Simulation summary

HSE06@PBE predicts that a sheet of Sb2SeTe2 (-0.5% biaxial strain in its plane) (remark: doubtful) has an electron affinity (EA) of 4.49 eV.
DFT (PBEsol) predicts that a 2D form of Sb2Te3 (uniaxial ε = -1.6% along the shortest lattice translation) has an electron affinity (EA) of 4.19 eV.
DFT (PBE) gives a 2D form of WMoSe4 (biaxial in-plane strain ε = +4.5%) an electron affinity (EA) of 4.21 eV.
DFT-LDA gives a 2D form of GeScSbTe4 (remark: doubtful) an electron affinity (EA) of 5.31 eV.
DFT (PBEsol) predicts that a 2D form of MoS2 (biaxial in-plane strain ε = -1.2%) has an electron affinity (EA) of 3.99 eV.
HSE06 hybrid DFT predicts that a 2D form of SnGeTe2 (biaxial in-plane strain ε = +4%) (remark: doubtful) has an electron affinity (EA) of 3.30 eV.
rev-vdW-DF2 gives a 2D form of WS2 an electron affinity (EA) of 3.99 eV.
HSE06 hybrid DFT gives a 2D form of BiSb3S6 (biaxial in-plane strain ε = +1.6%) an electron affinity (EA) of 5.02 eV.
r2SCAN meta-GGA gives a 2D form of SnPtS4 (in the unit cell of SnPtSe4) an electron affinity (EA) of 5.04 eV.
DFT-LDA gives a 2D form of SnO (uniaxial strain of +0.75% in the sheet plane, transverse to the shortest primitive vector) an electron affinity (EA) of 2.74 eV.
PBE+D3(BJ) gives a 2D form of BiSb3Te6 (biaxial in-plane strain ε = +1%) an electron affinity (EA) of 4.45 eV.
WC gives a 2D form of GeSSe (remark: doubtful) an electron affinity (EA) of 6.19 eV.
DFT (PBE) predicts that a sheet of ZrSSe has an electron affinity (EA) of 5.29 eV.
DFT (PBE) predicts that a 2D form of Sn2SSe3 (remark: doubtful) has an electron affinity (EA) of 5.37 eV.
DFT (PBEsol) predicts that a sheet of HfZrTiS6 has an electron affinity (EA) of 5.54 eV.
PBEsol+U gives a 2D form of VS2 (biaxial in-plane strain ε = +3%) an electron affinity (EA) of 6.33 eV.